DFT results

Crystal	Symmetry	Theory	Remark	Result
Cs2Rb3KBr6	C2/m	r2SCAN+rVV10	-	enthalpy of formation -1.98 eV/atom
trigonal MnO6SnTe	P321, trigonal	r2SCAN+U	-	paramagnetic Curie–Weiss temperature -27 K
tetragonal Sc8Sn	I4/mmm, tetragonal	DFT-r2SCAN	-	mean net atomic charge of Sn from Bader analysis -2.47 e
C36H34N4O4	P-1	r2SCAN+rVV10	-	effective mass of conduction electrons along a direction inclined 9° to the reciprocal lattice vector a* 18 mₑ; electron effective mass at 7° from the b axis 41 mₑ
orthorhombic CuIn5LaPt	Imm2, orthorhombic	DFT-r2SCAN	-	EFG Vzz (La) 11.6 ×10²¹ V/m²; (Vxx − Vyy)/Vzz at the La site 0.03; magnitude of CQ(La) 57.6 MHz; highest NQR transition frequency for La 12.3 MHz; EFG Vzz (Cu) 1.63 ×10²¹ V/m²; (Vxx − Vyy)/Vzz at the Cu site 0.60
CsRu(PO4)2	R-3	DFT-r2SCAN	-	shortest P–O distance 1.48 Å; shortest Ru–O distance 1.93 Å; shortest Cs–O distance 3.13 Å
rhombohedral Br6LiSr2Tl	R3, rhombohedral	r2SCAN+rVV10	-	average electron effective mass 0.95 mₑ
rhombohedral Cu4NaSb2	R-3m, rhombohedral	DFT-r2SCAN	-	ε′(633 nm) 10; ε2 at 633 nm 11
monoclinic AgPd8Te2	C2/m, monoclinic	DFT-r2SCAN	-	ρ × λ (worst axis) 23.0 ×10⁻¹⁶ Ω m²
Sc4MgAgGa2	R-3m	DFT-r2SCAN	-	ε″ (interband, 3 eV) 11; ε″ (interband, 5 eV) 8.1
Mn2Pd5Pt2	P-1	DFT-r2SCAN	metallic, and in good metals electrons carry most of the heat	K/G 2.85; vl 4.53 km s⁻¹; shear sound velocity 2.22 km s⁻¹; average speed of sound 2.49 km s⁻¹; θ_Debye 301 K; minimum lattice thermal conductivity κ_min 0.82 W/mK
orthorhombic Pd2Sc7Te2	Imm2, orthorhombic	DFT-r2SCAN	-	number of 3d electrons per scandium atom in filled states 1.8; Sc 3d-band center vs. EF (occupied states) -1.64 eV; number of 4d electrons per palladium atom in filled states 9.2; Pd 4d-band center vs. EF (occupied states) -3.81 eV; number of 5s electrons per tellurium atom in filled states 1.7; Te 5s-band center vs. EF (occupied states) -12.61 eV
monoclinic In2PaSe4Tl	P2/m, monoclinic	r2SCAN+rVV10	-	enthalpy of formation -0.85 eV/atom
rhombohedral CdI8Mn3	R-3m, rhombohedral	r2SCAN+U+rVV10 shifted to the HSE06 gap	-	real part of the refractive index at 589 nm with the electric field perpendicular to c 2.30; refractive index n in the crystallographic c direction at λ = 589 nm 2.23
tetragonal CdF6Ni2	P4_2/mnm, tetragonal	DFT-HSE06	-	calculated Eg (direct) 5.34 eV
monoclinic ordered Cs0.5Li0.5CdBr3	C2/c, monoclinic	r2SCAN+rVV10	-	shortest Cd–Br distance 2.62 Å; shortest Li–Br distance 2.69 Å; shortest Cs–Br distance 3.59 Å
monoclinic silver(I) metaphosphate	P2_1/c, monoclinic	DFT-r2SCAN	-	band-gap shift per unit pressure -21.9 meV/GPa; calculated band gap volume deformation potential 1.04 eV; calculated hydrostatic deformation potential of the lowest direct gap (dE/d ln V) 0.79 eV; B 47.7 GPa
orthorhombic Cr3Pt5	Cmmm, orthorhombic	DFT-r2SCAN	-	elastic shear modulus 111 GPa; E-modulus 284 GPa; Poisson ratio 0.28; D_calc 16.1 g cm⁻³; B 214 GPa; universal anisotropic index 0.36
Tl2PbCl8	C2/m	r2SCAN+rVV10 shifted to the HSE06 gap	-	principal refractive index at 589 nm (axis nearly normal to the ab plane) 2.03; nb(589 nm) 2.03; refractive index at 589 nm for light polarized at 3° to a 2.28
monoclinic C10H8Cl2N2O2	Cc, monoclinic	r2SCAN+rVV10 shifted to the HSE06 gap	-	RI (long-wavelength limit) 1.77; ε_inf 3.12; refractive index n (λ = 589 nm) 1.80; long-wavelength Δn 0.138; birefringence at 589 nm 0.153; Abbe number (νd) 28
Ni2Pd5	C2/c	DFT-r2SCAN	-	average Bader volume of Ni 11.0 Å^3; average Bader volume of Pd 15.2 Å^3
tetragonal Ca2Ni3PtSi4	P-4m2, tetragonal	DFT-r2SCAN	-	free-carrier plasma energy without interband screening 4.59 eV; smallest principal value of unscreened ħω_p 2.43 eV; ħω of the lowest plasmon 17.03 eV; plasmonic quality factor −ε1/ε2 at 633 nm 0.45; αs (opaque sample) 36 %; light transmittance τv of a 10 nm layer 36 %
tetragonal BaK8Te6	I-42m, tetragonal	r2SCAN+rVV10	-	number of 5p electrons per tellurium atom in filled states 5.2; Te 5p-band center vs. EF (occupied states) -0.91 eV
triclinic magnesium hexafluoroarsenate	P-1, triclinic	r2SCAN+rVV10	-	K0 27 GPa